When Ba-doped tetragonal (P42/nmc) Hf0.5Zr0.5O2 with Ba on 3.12% of cation sites and compensating vacancies on 1.56% of O sites (clamped to the polar phase's (111) plane at -1% biaxial strain, in its own lowest orientation, one quasi-random Zr16Hf15BaO63 cell) is calculated with r2SCAN+rVV10 (remark: the tetragonal cell is distorted, and is tetragonal only on average), the Born effective charge Z* of Ba (average) is 2.79 e, the Born effective charge Z* of Hf (average) is 5.25 e, the Born effective charge Z* of Zr (average) is 5.39 e and the Born effective charge Z* of O (average) is -2.66 e.